compound	space group	case	theory	remark	result
wurtzite GaN	No. 186	Ru incorporated on the Ga sublattice, charge +1, no free-carrier scattering, 1e20 defects/cm³	HSE06 (partly with r2SCAN force constants) + T-matrix and Boltzmann transport	the same calculation in r2SCAN missed its lab check on dopants that give free carriers; the defect's scattering is probably a little low; from a small supercell, whose images affect the defect strongly	average phonon-defect scattering rate at 1 THz due to force-constant changes only 0.016 ns⁻¹; average phonon-defect scattering rate at 1.5 THz due to force-constant changes only 0.093 ns⁻¹; average phonon-defect scattering rate at 2 THz due to force-constant changes only 0.35 ns⁻¹; average phonon-defect scattering rate at 3 THz due to force-constant changes only 3.5 ns⁻¹; average phonon-defect scattering rate at 4 THz due to force-constant changes only 49 ns⁻¹; average phonon-defect scattering rate at 6 THz due to force-constant changes only 27 ns⁻¹
alpha-Al2O3	No. 167	In incorporated on the Al sublattice, charge -2, In relaxed off the site, no free-carrier scattering, 1e20 defects/cm³	PBEsol (partly with r2SCAN force constants) + T-matrix and Boltzmann transport	the same calculation in r2SCAN missed its lab check on dopants that give free carriers; the defect's scattering is probably a little low	average phonon-defect scattering rate at 2 THz due to force-constant changes only 1.7 ns⁻¹; average phonon-defect scattering rate at 3 THz due to force-constant changes only 8.1 ns⁻¹; average phonon-defect scattering rate at 4 THz due to force-constant changes only 26 ns⁻¹; average phonon-defect scattering rate at 6 THz due to force-constant changes only 260 ns⁻¹; average phonon-defect scattering rate at 8 THz due to force-constant changes only 200 ns⁻¹; average phonon-defect scattering rate at 12 THz due to force-constant changes only 260 ns⁻¹